Simulation summary

Within hybrid DFT (HSE06), Ag3 Sb1 (P6_3/mmc, No. 194) is found to have a D(E) averaged from about 0.4 eV below to about 0.4 eV above E_F of 0.227 states/eV per atom.